DFT results

With r²SCAN, we obtain for cubic Ta (Im-3m) (tensile axis ∥ [110], all other σ_ij = 0) (remark: past the first instability in r2SCAN) a transverse strain ε_⊥ orthogonal to [001] and the load under an applied tensile strain of 25% of -3.3 %, a transverse strain ε_⊥ orthogonal to [001] and the load under an applied tensile strain of 27.5% of -3.6 %, a transverse strain ε_⊥ orthogonal to [001] and the load under an applied tensile strain of 30% of -4.0 %, a transverse strain ε_⊥ orthogonal to [001] and the load under an applied tensile strain of 32.5% of -4.0 %, a transverse strain ε_⊥ orthogonal to [001] and the load under an applied tensile strain of 35% of -4.2 % and a transverse strain ε_⊥ orthogonal to [001] and the load under an applied tensile strain of 37.5% of -4.3 %.

Calculations on the reaction cyclo[CH(SiI3)CHCHCHCH]* → (Cp)* + SiI3* on Si-terminated PtSi(011) (axes b < a < c) with optB88-vdW//rev-vdW-DF2 (remark: not checked against measurements; a pose with a barely broken bond is lower) yield a ΔE_rxn (species adsorbed separately) of -0.09 eV.

Calculations on the reaction WF6 → WF5* + F* at a full inhibitor layer of acetylacetone (enol) (bound by Hacac + NH2* → C5H7O2* + NH3; 3.4 per nm²), less one molecule per cell, on NH2/NH-terminated amorphous Si3N4 (4.3 NH2/nm², 4.3 NH/nm²) (in-plane cell area 1.16 nm², pressure of the gas 10 Pa) with transition-state theory on optB88-vdW//r2SCAN+rVV10 (remark: not checked against measurements; an unconfirmed saddle; its edge-sharing tetrahedra may be unusually reactive; one patch of a glass that a learned potential made; the slab has a lower form; with estimated vibrations) yield a log10 of the first-order rate constant for reaction of the adsorbed species, in s⁻¹, at 400 °C of 0.1.

Calculations on the cleavage of the Si–C bond in Si(CH2SiH3)(OH)2-CH2SiH3 (model cluster for SiC or SiCO) by aqueous HF2⁻ (3 further explicit waters, etchant at 1 mol/L, an alternative to the lowest path found, dissociative path) with ωB97M-V/SMD//B3LYP-D4 (remark: this method missed its lab check; rough, as a constrained structure stands in for a saddle) yield a ΔG‡ at 25 °C (maximum rise in G from the reactants or any prior minimum) of 165.5 kJ mol⁻¹.

Calculations on the gas-phase dissociative electron attachment e⁻ + GeCl3(NH2) → GeCl2(NH2) + Cl⁻ with ωB97M-V//ωB97X-D3(BJ) (remark: not checked against measurements) yield a thermodynamic threshold energy at 0 K of 0.27 eV.

Calculations on an O vacancy occupied by a single H atom in a-InGaZnO4 (defect charge 0, H bridging Ga and In at 1.64 and 2.07 Å respectively, H to nearest O 2.49 Å) with r²SCAN (remark: a learned potential made the glass) yield a Bader charge of H of -0.48 e.

Calculations on tetrakis(dimethylamido)hafnium adsorbed on bare Mo(110) (1.12 nm² cell) with transition-state theory on r2SCAN+rVV10 yield an Arrhenius desorption activation energy of the intact molecule at 250 °C of 3.70 eV, a log10 of the pre-exponential factor for molecular desorption in s⁻¹ at 250 °C of 23.2, a log10(k_des/s⁻¹) for molecular desorption at 150 °C of -20.9, a log10(k_des/s⁻¹) for molecular desorption at 250 °C of -12.5, a log10(k_des/s⁻¹) for molecular desorption at 350 °C of -6.8 and a log10(k_des/s⁻¹) for molecular desorption at 450 °C of -2.7.

Calculations on the third intermediate in the aqueous cleavage of the Si-N bond of Si(NHSiH3)2(NH2)-NH2 (a cluster model of silicon nitride) by water (helped by H2PO4⁻) (3 further explicit waters, etchant at 1 mol/L, associative path; at this point: adduct) with B3LYP-D4/C-PCM yield a Si–N_LG distance (LG: leaving group) of 1.971 Å.

With r²SCAN, we obtain for Hf0.5Zr0.5O2:La (Pca2₁, 6.25% cation-site substitution, 1.56% of O sites vacant for charge balance) (at zero stress, single quasirandom Hf15Zr15La2O63 supercell without domain walls, tensor axes: 1 long axis, 3 along P (P = 0 in fluorite)) (remark: not checked against measurements) an elastic constant C44 of 85 GPa, an elastic constant C55 of 75 GPa and an elastic constant C66 of 109 GPa.

Calculations on the reaction HCOOH* → COOH* + H* on Rh(111) precovered with 6.0 CO per nm² (1.01 nm² cell) with RPBE//rev-vdW-DF2 (remark: any barrier to entering the layer is left out) yield an E_TS relative to the gas-phase reactant of 0.56 eV.

Calculations on Al(CH3)3* + RhCl3* -> Al(CH3)3Cl* + RhCl2* on Al/Rh-terminated RhAl (110) with rev-vdW-DF2 (remark: close to its periodic image, so may depend on the cell's size; further bonds break past the saddle) yield a d_TS(Rh-Cl), breaking bond of 2.32 Å, an Al···Cl distance in the TS geometry (bond making) of 5.91 Å, a rigid-slab imaginary frequency at the first-order saddle point, given as a positive number of 146 cm⁻¹, a total net Bader charge of the adsorbed species in the TS geometry of -1.48 e and a change in forward activation energy on including zero-point energy of -0.01 eV.

Calculations on hcp Ti (DFT-r2SCAN optimised crystal structure) with PBEsol (remark: the lattice has imaginary phonons at 295 K in one or more functionals) yield a ρ₀λ product along a (constant mean free path approximation) of 12.3 ×10⁻¹⁶ Ω m², a (ρ₀λ)_c, constant mean free path of 10.1 ×10⁻¹⁶ Ω m² and a constant-mean-free-path ρλ (harmonic mean over the three principal axes) of 11.5 ×10⁻¹⁶ Ω m².

Calculations on F on O's site next to N on O's site in β-Ga2O3 (C2/m) (charge +1, spin 1/2, on the O site with 3 Ga at a mean 1.91 Å and the O site with 3 Ga at a mean 1.87 Å, about C1 symmetry, nucleus: O with 3 Ga at 1.80 to 1.97 Å, 2.88 Å from the atom with the most spin) with r2SCAN on HSE06 geometries yield a nuclear quadrupole coupling constant of ¹⁷O of 5.96 MHz and a net spin within the atom's Voronoi cell of 0.033 electrons.

With RPBE//r2SCAN+rVV10, we obtain for the ligand transfer F* + Hacac → acac* + HF, which hands acac to a top Mg atom (originally bonded to 5 F) on (110) surface of MgF2 (1.58 nm² slab cell) (remark: not checked against measurements; the product has a lower form) a reaction energy from the separated reactants to the separated products of 1.25 eV and an E_des(product) of 0.21 eV.

Calculations on a cluster of 4 Sn atoms on graphene (most stable configuration found, no reaction with the surface) with rev-vdW-DF2 (remark: the same calculation in r2SCAN+rVV10 missed its lab check; the program warned about an electronic state) yield a binding energy per atom relative to free atoms (positive = bound) of 2.47 eV.

Calculations on the dissociation of gaseous SiH2FI⁺ into SiH2F and I⁺ with ωB97M-V//ωB97X-D3(BJ) (remark: not checked against measurements) yield a ΔE of dissociation at 0 K of 3.91 eV.

Calculations on (100)-oriented t-HfO2 (P42/nmc) between two molybdenum (110) electrodes shorted together (8 cation planes thick, clamped to the polar phase's lattice, pseudocubic indices, fourfold axis in the plane along the polar phase's long axis, bcc Mo strained to fit the film, abrupt single-domain model) with r2SCAN+rVV10 (remark: not checked against measurements) yield a magnitude of E_⊥ in the film of 0.1 MV/cm.

Calculations on an isolated pair of neutral Rh and Hf atoms (lowest electronic state found, relative to the separate atoms) with scalar-relativistic LDA (remark: not checked against measurements; lacks spin-orbit coupling, which matters here) yield an interatomic potential energy U(r) at r = 1.1 Å of 124.0 eV, an interatomic potential energy U(r) at r = 1.2 Å of 72.39 eV, an interatomic potential energy U(r) at r = 1.3 Å of 40.53 eV, an interatomic potential energy U(r) at r = 1.4 Å of 20.79 eV, an interatomic potential energy U(r) at r = 1.5 Å of 8.632 eV and an interatomic potential energy U(r) at r = 1.6 Å of 1.252 eV.

Calculations on a surface Al atom (bonded to 3 O, and to Cl of the adsorbate; 0.5 Å above the adsorbate-free surface's top heavy atom) beside reacted SiCl4 (split into Cl3Si (on Al and O) and Cl (on Al)) on clean (0001) face of Al2O3 in the alpha phase (at a coverage of 0.73/nm²) with PBEsol ΔSCF on r2SCAN+rVV10 geometries (remark: its lab check passed, but had no case like this; other products may be lower) yield an Al 2p3/2 binding energy shift relative to the substrate peak of -0.72 eV.

With PBEsol, we obtain for wurtzite GaN alloyed with In at 8.33% of the cation sites ((0001) film, equibiaxial strain +2%, one SQS realization (Ga44In4N48), single polarization domain) (remark: not checked against measurements) a piezoelectric constant e33 of 1.03 C m⁻², a piezoelectric constant e31 of -0.25 C m⁻², a piezoelectric constant e15 of -0.20 C m⁻² and an effective thin-film piezoelectric coefficient e31,f of -0.53 C m⁻².

With harmonic transition-state theory on r2SCAN+rVV10//rev-vdW-DF2, we obtain for BO* dissociation to B* and O* on the Al/Sc-terminated Al3Sc(111) surface (remark: the same calculation in rev-vdW-DF2 missed its lab check on barriers; the saddle has no imaginary mode on a rigid slab; the surface itself rearranges) a log10 k_fwd (s⁻¹) at 200 °C of 7.2, a log10 k_fwd (s⁻¹) at 300 °C of 8.1 and a log10 k_fwd (s⁻¹) at 400 °C of 8.8.

Calculations on interstitial W in wurtzite GaN (P63mc) (net spin 2 μB at charge +2 and 1 μB at charge +1, in a metastable form at charge +2) with HSE06 (remark: the carrier changes its orbital on the way; such barriers missed their lab check, and real ones can be far lower) yield an electron capture barrier E_b (classical, CCD, initial charge state q = +2) of 0.08 eV and a Marcus activation energy for electron capture by the defect in charge state +2 of 0.00 eV.

Calculations on the reaction Al(CH3)F2* → AlF2* + CH3* on Al/Co-terminated CoAl(110) with RPBE//rev-vdW-DF2 (remark: this method puts whole depositions too far uphill) yield a ΔE_rxn (species adsorbed separately) of -0.09 eV.

Calculations on a free-standing (101) slab of tetragonal (P42/nmc) ZrO2 with 5 cation layers (hkl in the 3.6 × 3.6 × 5.2 Å cell setting, 6 H2O/45 Å² adsorbed on each face) with r2SCAN+rVV10 (remark: not checked against measurements) yield a ⟨d_M–O⟩ for surface μ_3-O of 2.09 Å, a mean Bader charge of 3-coordinate oxygen at the surface of -1.29 e, a ⟨d_M–O⟩ for surface μ_4-O of 2.25 Å, a mean Bader charge of 4-coordinate oxygen at the surface of -1.33 e, an avg. M–OH bond length (surface OH, bound to 1 cation) of 2.13 Å and an average net charge from Bader analysis of surface OH coordinated to 1 metal center of -0.69 e.